Simulation summary

[r²SCAN] MgBeSn2P2As2 (P1): volume per atom = 23.5 Å³/atom
[r²SCAN] Ge7C (Cm): volume per atom = 19.8 Å³/atom
[HSE03] ordered Sn0.9Si0.1 (I-4, tetragonal): volume per atom = 33.6 Å³/atom
[HSE06] YScIn2N4 (I4/mmm), at 16 GPa: volume per atom = 11.9 Å³/atom